GGA-PBEsol run on KNiGa4As2 (R-3m) finished: mass density = 5.41 g/cm^3, E_hull (compound itself excluded from the hull) = 19 meV atom⁻¹, density of states at the Fermi level = 0.12 per eV per atom
r²SCAN run on GdMnCu4 (F-43m) finished: mass density = 8.60 g/cm^3, E_hull (compound itself excluded from the hull) = 38 meV atom⁻¹, cohesive energy per atom = 3.93 eV per atom, density of states at the Fermi level = 0.63 per eV per atom